With transition-state theory on r2SCAN+rVV10, we obtain for a single Bi adatom at a close-packed step on the Al(100) surface (remark: this method missed its lab check on barriers) a hopping rate per path along the step edge, at its foot, at 25 °C of 730000 s⁻¹, a hopping rate per path along the step edge, at its foot, at 100 °C of 1.4e+07 s⁻¹, a hopping rate per path along the step edge, at its foot, at 250 °C of 3.9e+08 s⁻¹ and a hopping rate per path along the step edge, at its foot, at 400 °C of 2.5e+09 s⁻¹.
Calculations on the gas-phase dissociative ionization e⁻ + BMe2(acac) → BMe(acac)⁺ + CH3 + 2 e⁻ (acac: acetylacetonato) with ωB97M-V//ωB97X-D3(BJ) (remark: not checked against measurements) yield a thermodynamic energy threshold E_thr at 0 K of 8.06 eV.
With HISS + one-dimensional multiphonon theory with HSE06 coupling, we obtain for a complex of substitutional Sn on the Ga site and a missing As atom (Sn(Ga)–v(As)) in gallium(III) arsenide (net spin moment: 0 μB for charge +2, 1 μB for charge +1) (remark: one charge is never the lowest (negative U); the carrier changes its orbital on the way; such values missed their lab check badly, and real capture can be far faster) a direct MPE hole capture cross section at 300 K (initial charge +1) of 3.2e-22 cm².
With rev-vdW-DF2 on r2SCAN+rVV10 geometries, we obtain for the reaction Zr-O + HBr → Zr-Br + H-O of one molecule with one Zr-O bond in non-crystalline ZrO2 (scissile bond of 2.01 Å chosen to give a low-energy product, attacked Zr center 7-fold coordinated by O, departing O 2-fold by Zr with a bond angle of 146°) (remark: the same calculation in r2SCAN+rVV10 missed its lab check on reaction energies; a learned potential made the glass; other bonds change too; the search is unsure in glasses with a metal; the molecule falls apart with no barrier; the attacked bond doesn't fully break) an energy change on reaction, starting from the free gas and the gas-free glass (negative when favoured) of -0.26 eV.
Calculations on a Zn atom (bonded to 5 O at 2.00 to 2.14 Å) in In-Ga-Zn oxide (amorphous, 2:1:3 metal atomic ratio) (pristine, quenched model 7) with LAK on r2SCAN geometries (remark: such values missed their lab check; a learned potential made the glass) yield a ⁶⁷Zn quadrupolar coupling constant C_Q of 7.8 MHz.
Calculations on a loss peak (mostly the bend of OH bonded to two Hf) in the infrared difference spectrum (after less before, reacting groups only, field normal to the surface, 20 cm-1 line width) of the step N-H* + MoO2Cl2 → N-MoO2Cl* + HCl on aminated monoclinic HfO2(001) bearing 3.8 μ-NH2 and 3.8 μ-OH per nm² (simulation cell of 1.1 nm²) with r2SCAN+rVV10 (remark: not checked against measurements; the product may have lower forms) yield an IR int. loss (normalized per cell, height-matched single line) of 1.0 km/mol.
With HSE06 on r2SCAN geometries, we obtain for an O atom (bonded to 1 Ga and 3 Zn; 2.94 Å from the defect) at an O vacancy (charge +2; the missing O was bonded to 1 Ga and 3 Zn; nearest metals Zn at 2.2 Å, Zn at 2.4 Å, Zn at 2.8 Å, Ga at 2.9 Å and Ga at 3.1 Å) in amorphous Ga-Zn oxide (Ga:Zn = 1:5) (remark: such values missed their lab check; a learned potential made the glass; includes a lasting rearrangement of the glass) an oxygen-17 quadrupolar coupling C_Q of 2.15 MHz.
Calculations on the (10-10) facet of trigonal Ni2Al3 [P-3m1, no. 164] (D513 structure, 17.3 Å slab, relaxed in the 1×1 cell, cut between atomic planes 1.16 Å apart, with Al outermost on one side and Ni and Al on the other, on the side cut with Ni and Al outermost, for the Ni atom 0.96 Å below the outermost atom) with r²SCAN yield an atomic displacement along the outward surface normal from the bulk-truncated position of 0.04 Å, a displacement parallel to the surface from the ideal bulk site of 0.00 Å, a Bader charge of -2.23 e and a closest Ni-Al contact of 2.395 Å.